DFT results

Within r²SCAN+rVV10, Cs₂Dy₂US₆ (C2/m) is found to have an absolute local spin moment on U with SOC included and 4f moments omitted of 1.80 Bohr magnetons.
Gd₄N₂Se₂S (C2/m) was studied in HSE06, where its computed direct band gap equals 2.31 eV.
ordered Au₇In₀.₅Al₀.₅ (Amm2) was studied in r2SCAN, where its average Bader volume of Au equals 18.6 Å³, its average Bader volume of In equals 14.6 Å³ and its average Bader volume of Al equals 7.4 Å³.
Within r2SCAN, Hf2Pt2CuZn (Ibam) is found to have an Im ε_inter at ħω = 0.5 eV of 64, an Im ε_inter at ħω = 0.75 eV of 48, an Im ε_inter at ħω = 1 eV of 33, an Im ε_inter at ħω = 1.25 eV of 31, an Im ε_inter at ħω = 1.5 eV of 26 and an Im ε_inter at ħω = 2 eV of 24.
Within r2SCAN, Cu₄ScTe₄ (I4̄2m) is found to have a Te 5p PDOS per atom integrated over occupied states of 4.7 and a Te 5p-band center vs. E_F (occupied states) of -2.87 eV.
MnTi(PO₄)₂ (R3) was studied in HSE06, where its max abs(m) in Mn atomic spheres equals 4.37 Bohr magnetons.
BaCa₅Mg₆ (Cmmm) was studied in r2SCAN, where its electronic DOS at the Fermi energy equals 0.84 per eV per atom.
Sr₂RhPdSn₄ (Amm2) was studied in r2SCAN, where its Rh 4d PDOS per atom integrated over occupied states equals 8.6, its Rh 4d-band center vs. E_F (occupied states) equals -2.31 eV, its Pd 4d PDOS per atom integrated over occupied states equals 9.4, its Pd 4d-band center vs. E_F (occupied states) equals -3.47 eV, its Sn 5s PDOS per atom integrated over occupied states equals 1.5 and its Sn 5s-band center vs. E_F (occupied states) equals -7.37 eV.
Within r2SCAN, Ba₂(O₂)F₂ (C2/m) is found to have a nearest-neighbour O–O distance of 1.49 Å and a minimum Ba–F interatomic distance of 2.68 Å.
CsHIF₇ (P1̄) was studied in r2SCAN, where its second-order elastic constant C45 equals 0.1 GPa, its second-order elastic constant C46 equals 1.1 GPa and its second-order elastic constant C56 equals -1.3 GPa.
Within r²SCAN + spin-orbit coupling, cotunnite-type SrH2 (Pnma) is found to have a SOC-corrected r2SCAN band gap of 3.64 eV.
Within r2SCAN, Y₃Pd₄Ge₄ (Immm) is found to have a minimum Pd–Ge interatomic distance of 2.44 Å, a minimum Y–Pd interatomic distance of 3.10 Å and a minimum Y–Ge interatomic distance of 3.14 Å.
Co8Zn (I4/mmm) was studied in r2SCAN, where its heat of formation equals 0.02 eV atom⁻¹.
Within r2SCAN, CsCaCuH₄ (P2₁/m) is found to have an average Bader volume of Cs of 38.1 Å³, an average Bader volume of Ca of 14.1 Å³, an average Bader volume of Cu of 16.8 Å³ and an average Bader volume of H of 11.4 Å³.
Within r2SCAN, Y₂AuS (Cmcm) is found to have an ε′(633 nm) of -5.0 and an optical dielectric constant (imaginary part, 633 nm) of 12.
Within r²SCAN+rVV10, SrAgMnTe₃ (P2₁/m) is found to have a second-order elastic constant C11 of 38.2 GPa, a second-order elastic constant C12 of 27.3 GPa, a second-order elastic constant C13 of 34.8 GPa, a second-order elastic constant C22 of 72.8 GPa, a second-order elastic constant C23 of 34.4 GPa and a second-order elastic constant C33 of 62.8 GPa.